We ran rev-vdW-DF2 on the transition state for diffusion of Si into the ferromagnetic Ni(100) surface (1.8 Si atoms/nm², between its most stable site on the surface and that 2.15 to 4.3 Å deep) (remark: the saddle leads to a state with a displaced host atom) and found that its vibrational wavenumber of Si in the frozen host (lower of two modes normal to the path) is 390 1/cm and its higher of the two Si vibrational frequencies perpendicular to the path (host atoms fixed) is 413 1/cm.